Calculated properties

Sc5SiSeS4 (C2/m, monoclinic)
functional: PBEsol
density of states within about 0.4 eV of the Fermi level: 0.210 states/eV per atom
energy of mixing from Sc5SiSe5 and Sc5SiS5 in the C2/m structure: -0.423 meV/atom

V5P3N (P63/mcm, hexagonal), neutral vacant vanadium site (8-fold site), 36-atom supercell
functional: PBEsol
density of states within about 0.4 eV of the Fermi level: 0.776 states/eV per atom

auricupride (AuCu3), platinum incorporated on the gold sublattice, sublattice concentration 1/8
functional: r2SCAN
density of states within about 0.4 eV of the Fermi level: 0.265 states/eV per atom

Mn3Si (Pmmn), neutral Mn-on-Si antisite, 32-atom cell
functional: PBEsol
remark: doubtful
density of states within about 0.4 eV of the Fermi level: 1.073 states/eV per atom
spin polarisation near the Fermi level: -2.05 %
net spin moment of the cell: 3.336 μB
largest spin moment on one atom: 1.720 μB